First-principles data

DFT (r2SCAN) gives Al4AsGa2P5 in P3m1, No. 156 a ΔH_f of -0.65 eV per atom.

SG4 gives NSiY3 in Cmcm, No. 63 (remark: doubtful: it includes the strain energy of another functional's geometry) a ΔH_f of -1.06 eV per atom.

DFT (r2SCAN) gives ZrO2 in P3121 a ΔH_f of -3.40 eV per atom. In the lab, ZrO2 (monoclinic, P21/c) shows a formation enthalpy of -1080 kJ/mol (298 K).

hybrid DFT (HSE06) predicts that VW in R-3m has a ΔH_f of 0.30 eV per atom.

DFT (PBEsol) gives Bi4Ga7P2Sb in R3m, No. 160 a ΔH_f of -0.01 eV per atom.

MACE-MPA-0 (machine-learned potential) gives Co2NbPb in Fm-3m, No. 225 a ΔH_f of 0.23 eV per atom.

hybrid DFT (HSE06) predicts that Mn3Sn in Pm-3n (remark: not the ground state; doubtful: it includes the strain energy of another functional's geometry) has a ΔH_f of 0.06 eV per atom.

PET-OMat-S (machine-learned potential) gives Hf2MoSi2 in C2/m, No. 12 a ΔH_f of -0.64 eV per atom.